Calculated properties

Compound, System, Functional, Remark, Shortest distance from the molecule's O to the surface's Cu [Å], Height of the precursor's Ru above the undisturbed layer's top heavy atom [Å], Net Bader charge of the adsorbed molecule [e]
bare Cu(111) surface, "RuO4 adsorbed on a full inhibitor layer of 1,3-dimethylimidazol-2-ylidene (bound by IMe → C5H7N2* + ½ H2; 3.4 per nm²), less one molecule per cell,, A = 1.48 nm² per cell", r2SCAN+rVV10, "the inhibitors move aside, over an unknown barrier", 1.98, -1.9, -2.25